Calculated properties

Calculations on the neutral N interstitial in V₂Mo₇ [P3̄m1] (Mo-rich limit, 36-atom supercell) with optB88-vdW (remark: doubtful: it includes the strain energy of another functional's geometry) yield a formation energy of -0.3 eV. With DFT-r2SCAN, we obtain for substitutional Se on the Te site in Sc₂MnTeO₈ [Cmmm] (site fraction 1/4) a substitution energy of 2.8 eV. With DFT-HSE06, we obtain for Cd₄Zn₂S₅Se [P3m1] a calculated widest gap near the Fermi level of 1.682 eV and a calculated gap between filled and empty levels of 1.682 eV. Calculations on a neutral S-on-Sn antisite defect in PbSn₄S₅ [I4] (30 atoms/cell) with DFT-r2SCAN (remark: doubtful: the cells may differ in a second way, such as a distortion that only some of them made, so their differences needn't come from the stated change) yield a largest shift of a host atom of 0.836 Å. Calculations on Co4InS8 [F-43m] with DFT-PBEsol yield a lowest optical phonon at the zone centre (negative if imaginary) of 111.4 cm⁻¹. With PET-OMat-S (machine-learned potential), we obtain for VRh₄Pt₄ [I4/mmm] (remark: without LO-TO splitting) a highest zone-center phonon of 238 cm-1. Calculations on the (010) surface of ZrTiMo2C4 [C2/m] (6.2 Å film) with DFT-PBEsol yield a work function of 3.9 eV. Calculations on a neutral Cl-on-Tc antisite in TcCl3 [C2/m] (32-atom cell, Cl-rich) with r2SCAN+rVV10 yield a formation energy of -0.7 eV.